formula  theory  remark  result
NiTi on amorphous HfSiO4  r2SCAN meta-GGA  a learned potential made the glass  workfunction of the detached gate metal 3.441 eV; work per unit area to separate the interface without relaxation 2.289 J/m2
film of crystalline TiVN2 on a-Al2O3, with 4.5 O/nm² at the interface  r2SCAN meta-GGA  a learned potential made the glass  workfunction of the detached gate metal 5.840 eV
film of crystalline MoV on a-ZrO2, with 2 O/nm² at the interface  r2SCAN meta-GGA  a learned potential made the glass  workfunction of the detached gate metal 4.814 eV; work per unit area to separate the interface without relaxation 3.184 J/m2
film of largely disordered Tl on a-Al2O3, with 7 O/nm² at the interface  r2SCAN meta-GGA  a learned potential made the glass  workfunction of the detached gate metal 4.044 eV
film of Zr3Au on a-HfO2  r2SCAN meta-GGA  a learned potential made the glass  workfunction of the detached gate metal 3.438 eV; work per unit area to separate the interface without relaxation 3.490 J/m2
film of Ta3Co on a-HfO2  r2SCAN meta-GGA  a learned potential made the glass  workfunction of the detached gate metal 3.999 eV; work per unit area to separate the interface without relaxation 3.315 J/m2
film of crystalline ZrAlN2 on a-HfO2, with 7 O/nm² at the interface  r2SCAN meta-GGA  a learned potential made the glass  workfunction of the detached gate metal 5.170 eV
film of crystalline AuMo on a-ZrO2, with 4.5 O/nm² at the interface  r2SCAN meta-GGA  a learned potential made the glass  workfunction of the detached gate metal 5.835 eV; work per unit area to separate the interface without relaxation 2.300 J/m2
film of Ga3Mo on a-ZrO2  r2SCAN meta-GGA  a learned potential made the glass  workfunction of the detached gate metal 4.299 eV; work per unit area to separate the interface without relaxation 0.977 J/m2
film of largely disordered Y on a-ZrO2  r2SCAN meta-GGA  a learned potential made the glass  workfunction of the detached gate metal 3.077 eV; work per unit area to separate the interface without relaxation 5.214 J/m2
film of crystalline CrPd on a-ZrO2, with 4.5 O/nm² at the interface  r2SCAN meta-GGA  a learned potential made the glass  workfunction of the detached gate metal 5.397 eV; work per unit area to separate the interface without relaxation 3.078 J/m2
film of crystalline HfZrC2 on a-HfSiO4, with 4.5 O/nm² at the interface  r2SCAN meta-GGA  a learned potential made the glass  workfunction of the detached gate metal 4.405 eV
Nb3Rh on amorphous Al2O3  r2SCAN meta-GGA  a learned potential made the glass  workfunction of the detached gate metal 3.877 eV; work per unit area to separate the interface without relaxation 2.800 J/m2
crystalline CuTc on amorphous ZrO2 with 2 O/nm² between them  r2SCAN meta-GGA  a learned potential made the glass  workfunction of the detached gate metal 5.223 eV; work per unit area to separate the interface without relaxation 2.276 J/m2
film of crystalline Ta3Ru on a-HfSiO4, with 7 O/nm² at the interface  r2SCAN meta-GGA  a learned potential made the glass  workfunction of the detached gate metal 4.844 eV; work per unit area to separate the interface without relaxation 1.644 J/m2
film of Cd3Tl on a-ZrO2  r2SCAN meta-GGA  a learned potential made the glass  workfunction of the detached gate metal 3.750 eV; work per unit area to separate the interface without relaxation 0.426 J/m2